Computed values

r2SCAN+rVV10 gives the band of the Si-H stretch of SiH bonded to two Cl and Ge (one mode per cell) at the reacting site after the step SiH2Cl2(g) → SiHCl2* + H* (at the two atoms of one dimer (bare Ge and bare Ge)) on bare germanium (001) surface with a 2×1 reconstruction (2.6 nm² cell) (remark: the product may have lower forms) a d_avg of the bonds involved in the stretching mode of 1.481 Å and a longitudinal Cartesian force constant between the bonded atoms of 17.0 eV/Å².
harmonic transition-state theory on rev-vdW-DF2 predicts that *SiH4 → *SiH3 + *H on Mo(110) predosed with iodine to 6.2 atoms nm⁻² (1.12 nm² cell) (remark: this method missed its lab check on clean surfaces' barriers; any barrier to entering the layer is left out; the saddle is mainly another motion than the bond's breaking) has a log10(s_r) at 300 °C, with s_r the reactive sticking coefficient without blocking by the layer of -2.0.
r2SCAN on r2SCAN+rVV10 geometries predicts that a free-standing ZrO2 slab (parent phase: monoclinic P21/c, orientation: (001), cation layers: 6) (2×1 cell, bare, doped with 2 Gd for Zr and 1 O vacancy per 54 Å² cell, dopants in the second cation layer) (remark: not checked against measurements; includes a lasting rearrangement of the host) has a solution energy E_sol referenced to C-type Gd2O3 and monoclinic ZrO2 of -0.127 eV per Gd and a change in vacuum-level offset upon doping (face nearer the dopants minus far face) of -0.55 eV.
PBEsol at r2SCAN's lattice gives Be on Si's site in 4H-SiC [P63mc] (4H polytype, charge -2, C3v symmetry) an average distance between the defect Be atom and 4 neighboring C atoms of 1.893 Å.
r2SCAN+rVV10 gives the etch step (*O)2SiF2 + HF(g) + iPrOH(g) → (*O)SiF3 + *OH + CH3(CH(CH3)(OH))(g) (HF breaking the Si-O back bond, with iPrOH as the proton's relay; once the site has reacted with 1 HF) on amorphous SiO2 surface with a coverage of 4.1 OH/nm² (at the Si that starts bonded to F at 1.57, F at 1.58, O at 1.60 and O at 1.61 Å, whose 1.61 Å bond breaks, 1.45 nm² cell) (remark: one patch of a glass that a learned potential made; one site of one small amorphous model; the surface is metastable, as it has a lower form) a ZPE correction to the activation energy from the adsorbed state of -0.05 eV and a zero-point correction ΔE_ZPE to the adsorption energy of the co-adsorbed reactant pair of 0.16 eV.
r2SCAN gives the recoil ejection of GeCl from the surface of Si0.5Ge0.5(100)-(2×1), with one H on each dimer atom, then modified (H replaced by Cl: 4.9 per nm²) (kick along the outward normal to the group GeCl as a whole, which has 2 Ge-Si and 1 Ge-Ge bonds to the surface and whose Ge lies 2.10 Å below the highest atom, 1.22 nm² cell at 0 K) a mean Ge–Si anchoring bond length, pre-kick of 2.44 Å, a length of its Ge-Ge bond to the surface (before the kick) of 2.44 Å, a d(Ge-Cl) within the group, prior to the kick of 2.17 Å and a total Bader charge of the group before recoil of -0.23 e.
RPBE on rescaled r2SCAN geometries predicts that an added fluorine atom in amorphous Ta4N (mean over cells, most stable site half filled in equilibrium with ideal F2 gas) (remark: not checked against measurements; a most stable site has a host atom moved to another place, and a lower one may have been missed; a learned potential made the glass) has a log₁₀[p_gas(25 °C)/bar] of -80.6, a log₁₀[p_gas(100 °C)/bar] of -62.7 and a log₁₀[p_gas(400 °C)/bar] of -31.2.
r2SCAN on HSE06 geometries gives zirconium at the hafnium position paired with a vacant oxygen site (Zr_Hf–Va_O) in polar orthorhombic hafnium oxide [Pca21] (charge +1, spin 1/2, on the O site with 3 Hf at a mean 2.10 Å, about C1 symmetry, nucleus: O with 2 Hf at 2.05 to 2.15 Å and 1 Zr at 2.12 Å, 2.12 Å from the atom with the most spin) (remark: the electron may be partly the host's own) a quadrupolar coupling constant χ of oxygen-17 of 0.85 MHz and a Voronoi spin population of the atom of 0.046 electrons.
rev-vdW-DF2//r2SCAN+rVV10 predicts that the removal of one surface atom as SiF4(g) on non-crystalline Si2N2O with surface densities of 1.7 NH2, 3.4 OH and 3.4 NH per nm², after adsorbing 5.1 HF per nm² (1.18 nm² cell) (remark: not checked against measurements; a rebuilt layer, which a real surface needn't reach; an upper bound; one patch of a glass that a learned potential made; the starting surface has a lower form) has a removal energy at the easiest site found, with any ligands taken from the surface of 4.56 eV.
r2SCAN with HSE06 band edges gives titanium at the lanthanum position (Ti_La) in rhombohedral lanthanum aluminate (remark: less sure for a partly filled d or f shell; r2SCAN misplaces the host's 4f levels; the host's gap may be too narrow; this method missed its lab check) a trap level E_t − E_v (+1/0) of 2.70 eV, a trap depth E_c − E_t (+1/0) of 2.62 eV, a trap level E_t − E_v (0/-1) of 3.98 eV and a trap depth E_c − E_t (0/-1) of 1.34 eV.
HSE06 on r2SCAN geometries gives an In atom (bonded to 5 O; to 6 O without the defect; 3.23 Å from the defect) at interstitial H (charge -1; as H on metal; nearest metals In at 1.8 Å, In at 1.9 Å, Zn at 2.9 Å, In at 3.0 Å and In at 3.2 Å) in amorphous In-Zn oxide (In:Zn = 2:1) (remark: such values missed their lab check, which had only other elements; a learned potential made the glass; usually not the lowest form at this charge) a ¹¹⁵In NQCC (C_Q) of -273 MHz.
RPBE//rev-vdW-DF2 predicts that SiH3CH3 adsorbed on Si-terminated tetragonal WSi2(112) precovered with 14.5 Si per nm² (1.24 nm² cell) (remark: the same calculation in rev-vdW-DF2 missed its lab check on clean surfaces; the surface itself rearranges; the layer rearranges into a lower form than its reference; an adsorbed state may be short-lived; the search may have missed a lower arrangement of the layer) has an adsorption energy E_ads (negative = bound) of -0.04 eV and a change in adsorption energy relative to the clean surface (positive = weaker binding) of -0.18 eV.
r2SCAN gives an O atom (bonded to 1 In, 1 Ga and 2 Zn; 3.46 Å from the defect) at interstitial H (charge -1; as H on metal; nearest metals Zn at 1.6 Å, Zn at 1.7 Å, Zn at 2.8 Å, Zn at 2.8 Å and Ga at 3.0 Å) in amorphous In-Ga-Zn oxide (In:Ga:Zn = 2:1:3) (remark: such values missed their lab check; a learned potential made the glass; usually not the lowest form at this charge) a ¹⁷O quadrupole coupling C_Q (eQV_zz/h) of 1.59 MHz and an asymmetry parameter of the nuclear quadrupole interaction of 0.58.
r2SCAN gives Cu diffusion along the Σ5 (001) twist grain boundary in fcc Al (remark: this method missed its lab check; may depend on the cell's width) a migration energy of the substitutional copper–aluminum vacancy complex along [310] of 0.58 eV, a migration energy of the substitutional copper–aluminum vacancy complex along [-130] of 0.58 eV and an E_m(Cu_i) along [-130], interstitial or interstitialcy of 0.65 eV.
rev-vdW-DF2 gives an ordered monolayer of the alkyne C10H18 (R-C≡CH → RCC* + ½ H2, R = octyl) on clean Ni(111) (3.85 molecules per nm², 1 per cell) a tail gauche bond count of 0 per cell, an average number of bonds to the surface of 5 per molecule and a bond length ⟨r(C_mol–Ni_surf)⟩ of 1.93 Å.
DD-PBE0 on HSE06 geometries gives a vacant oxygen site paired with a vacant oxygen site (Va_O–Va_O) in zircon (ZrSiO4) (charge -1, spin 1/2, about C2 symmetry, nucleus: Si with 3 O at 1.68 to 1.69 Å, 3.32 Å from the atom with the most spin, mean of 2 alike) (remark: this charge is never the stable one) a Voronoi spin population of the atom of 0.010 electrons.
r2SCAN gives Rh_i in amorphous GeSe (charge +1, mean over cells' lowest sites) (remark: a learned potential made the glass) an atoms-in-molecules (AIM) charge on Rh of -0.17 e and a net spin magnetization of 0.0 μB.
B3LYP-D4/C-PCM gives the third transition state in the aqueous cleavage of the Sn-O bond of Sn(CH3)(OH)2-OSn(OH)2CH3 (a cluster model of a tin-oxo resist) by HF2⁻ with NH4⁺ (3 further explicit waters, etchant at 1 mol/L, its parts already together, a path on which the metal first binds the new group; at this point: 2 H transfers) an imaginary-mode frequency ν_i (magnitude) of 1046 cm⁻¹.
r2SCAN + harmonic transition-state theory gives a Ge-centred dangling bond with O₂Ge back-bonds near the interface of GeO2 on Ge(001), model #2 (1.1 Å into the amorphous GeO2 from interface 1, total charge 0, reaction: Ge-H + HF → Ge-F + H2) (remark: one path at one site in one model; only H's modes are counted; no tunnelling; not checked against measurements) a hydrogen/deuterium rate ratio of the forward reaction at 125 °C of 3.5, a hydrogen/deuterium rate ratio of the forward reaction at 400 °C of 2.3, a k_r,H/k_r,D at 125 °C of 2.5 and a k_r,H/k_r,D at 400 °C of 2.1.
r2SCAN+rVV10 gives an unsupported (10-10) nanosheet of 6 cation layers taken from the wurtzite polymorph of ZnO (P6_3mc) (2×1 cell, bare, doped with 1 Mg for Zn per 34 Å² cell, dopants in the outermost cation layer) (remark: not checked against measurements; the k-mesh can miss a band edge) an ionization potential (IP) at the face nearest the dopants of 5.91 eV, an ionisation potential of the surface furthest from the dopants of 5.92 eV, an electron affinity χ on the dopant side of 4.77 eV, a χ (surface far from the dopants) of 4.78 eV and a calculated band gap (counting any surface states) of 1.14 eV.
TASK gives the Mo_Si defect near the amorphous SiO2/1L MoS2 interface (5.3 Å into the amorphous SiO2 from interface 2, at a site bonded to 4 O) (remark: one site in one model; the same calculation in HSE06 missed its lab check) an E_t − E_V (+1/0, ML MoS2) of 0.59 eV.
rev-vdW-DF2 gives the Cl in-diffusion saddle point at the (100)-oriented Cu surface (1.7 Cl atoms/nm², between its most stable site on the surface and that 2.15 to 4.3 Å deep) (remark: the saddle leads to a state with a displaced host atom) a vibrational wavenumber of Cl in the frozen host (lower of two modes normal to the path) of 307 cm⁻¹ and an upper transverse-mode frequency of chlorine in the rigid-lattice approximation of 309 cm⁻¹.
PBEsol on r2SCAN geometries gives vacancy-mediated rhenium diffusion in copper dialuminide (CuAl2) [I4/mcm] (on Al's site, paired with a vacancy of Al) (remark: not checked against measurements) a vacancy–solute binding energy, positive for attraction of 0.16 eV.
DD-PBE0 on HSE06 geometries gives iron at the gallium position paired with a lithium interstitial defect (Fe_Ga–Li_i) in wurtzite gallium nitride (charge 0, spin 2, about Cs symmetry) a total spin-up minus spin-down population of the Fe atoms of 3.58 electrons, a total spin-up minus spin-down population of the Ga atoms of 0.08 electrons, a total spin-up minus spin-down population of the Li atoms of 0.00 electrons and a total spin-up minus spin-down population of the N atoms of 0.34 electrons.